DFT results

a mean-field microkinetic model on r2SCAN+rVV10//rev-vdW-DF2 (worse than guessing on published processes) gives PtSi deposition on the Si-terminated (011) face of PtSi (indexed with b < a < c) by thermal ALD with successive exposures to Pt(CH2CHCH2)2 and SiH4 (doses: 10 Pa for 2 s then 100 Pa for 10 s, with 5 s purges) (remark: this model missed its lab check; growth from the precursor alone may be false; the model has no sink for the precursor's carbon, so any that stays limits growth; saturation is unsure, as dense layers rebuild the surface; no growth of PtSi, with solid C favoured; that may be false, as this functional puts deposition too far uphill; not yet steady; a gap in growth may be false, as a full layer can jam in the model) a net growth per cycle (GPC) of Pt at 300 °C of 0.0082 atoms/nm² and a net growth per cycle (GPC) of Si at 300 °C of 0.0082 atoms/nm².